First-principles data

1. CaMgNi2In4 (Amm2): PET-OMat-S (machine-learned potential) Hill shear modulus 23.93 GPa, Young's modulus (Voigt–Reuss–Hill average) 63.72 GPa, VRH Poisson's ratio 0.331, polycrystalline longitudinal elastic wave velocity vl 3.841 km/s, aggregate shear-wave velocity VS 1.929 km/s, elastic-constant Debye temperature TD 234.6 K
2. orthorhombic AlGa₇P₆As₂ (Cmm2), substitutional Te impurity at the As site, 1 in 4: DFT-r2SCAN substitutional energy 1.6 eV